With ωB97M-V//ωB97X-D3(BJ), we obtain for gaseous ScCl2(NEt2) (name: dichloro(diethylamido)scandium) a scandium 3d content of the orbital containing the added electron in the relaxed negative ion of 59 %, a scandium 4s content of the orbital containing the added electron in the relaxed negative ion of 27 %, an excess-electron orbital weight outside the occupied free-atom shells (relaxed anion) of 14 % and an rms radius of the added electron's orbital at the anion equilibrium geometry of 1.7 Å. With HSE06 hybrid DFT, we obtain for the yttrium-yttrium pair (YLa–YLa) in A-lanthanum oxide (charge +1, spin 1/2, about Cs symmetry, nucleus: Y with 7 O at 2.22 to 2.89 Å, part of the defect, 2.56 Å from the atom with the most spin, mean of 2 alike) (remark: the isotropic part lacks core polarization) a smallest-magnitude principal value of the ⁸⁹Y hyperfine tensor of 8.89 MHz, a ⁸⁹Y hyperfine A-tensor eigenvalue of second-largest magnitude of 9.13 MHz and a ⁸⁹Y principal hyperfine coupling constant (largest in magnitude) of 10.0 MHz.